First-principles data

| Formula | Case | Theory | Remark | ¹⁷O C_Q [MHz] | EFG asymmetry parameter η |
|---|---|---|---|---|---|
| InGaZnO₄ (amorphous) | O atom (bonded to 2 In and 2 Zn; to 2 In and 1 Zn without the defect; 2.40 Å from the defect) at interstitial H (charge -1; as H on metal; nearest metals Zn at 1.7 Å, Zn at 1.8 Å, In at 2.2 Å, Zn at 2.5 Å and In at 3.2 Å) | r2SCAN | such values missed their lab check; a learned potential made the glass; usually not the lowest form at this charge | -4.01 | 0.84 |